First-principles data

| formula | system | functional | remark | elastic constant C11 [GPa] | elastic constant C22 [GPa] | elastic constant C33 [GPa] | elastic constant C23 [GPa] | elastic constant C13 [GPa] | elastic constant C12 [GPa] |
|---|---|---|---|---|---|---|---|---|---|
| polar orthorhombic (Pca21) ZrO2 with In on 6.25% of the cation sites and compensating vacancies on 1.56% of the O sites | (111) film at 0% biaxial strain, one quasi-random Zr30In2O63 cell, single domain, axis 1 the long one and 3 along the polarization as counted from fluorite | DFT-LDA | not checked against measurements | 381 | 382 | 376 | 135 | 129 | 161 |